| Formula | Space group | Case | Method | net μ_spin per cell [μ_B] | Largest single-site spin moment (m_max) [μ_B] |
|---|---|---|---|---|---|
| BaCuK2N6O12 | Fmmm, No. 69 | neutral V(K), 44-atom cell | r²SCAN | 3 | 0.656 |